First-principles data

[DFT-PBEsol] cobalt aluminide (CoAl) (Pm-3m), under uniaxial compression along [110], all other stress components relaxed: compressive Cauchy stress at a compressive strain of 12% = 27.9 GPa, compressive Cauchy stress at a compressive strain of 13% = 27.5 GPa, compressive Cauchy stress at a compressive strain of 14% = 26.4 GPa
[RPBE] SiC (F-43m), in compression along [100], other stresses relaxed: compressive Cauchy stress at a compressive strain of 0.8% = 2.50 GPa, compressive Cauchy stress at a compressive strain of 2% = 6.13 GPa, compressive Cauchy stress at a compressive strain of 4% = 11.8 GPa, compressive Cauchy stress at a compressive strain of 6% = 16.9 GPa, compressive Cauchy stress at a compressive strain of 8% = 21.6 GPa, compressive Cauchy stress at a compressive strain of 10% = 25.7 GPa
[RPBE] gallium oxide (Ga2O3) (C2/m), β-Ga2O3 structure, b < c < a, β = 104°, uniaxial compression along [001], all other stress components relaxed (remark: past the first instability in r2SCAN): compressive Cauchy stress at a compressive strain of 12% = 27.7 GPa, compressive Cauchy stress at a compressive strain of 14% = 33.7 GPa, compressive Cauchy stress at a compressive strain of 16% = 40.2 GPa, compressive Cauchy stress at a compressive strain of 18% = 47.9 GPa, compressive Cauchy stress at a compressive strain of 20% = 56.5 GPa, compressive Cauchy stress at a compressive strain of 22% = 65.8 GPa
[DFT-PBEsol] zirconium nitride (ZrN) (Fm-3m), under uniaxial compression along [110], all other stress components relaxed: compressive Cauchy stress at a compressive strain of 0.8% = 2.87 GPa, compressive Cauchy stress at a compressive strain of 2% = 7.32 GPa, compressive Cauchy stress at a compressive strain of 4% = 15.3 GPa, compressive Cauchy stress at a compressive strain of 6% = 24.7 GPa, compressive Cauchy stress at a compressive strain of 8% = 34.9 GPa, compressive Cauchy stress at a compressive strain of 10% = 45.6 GPa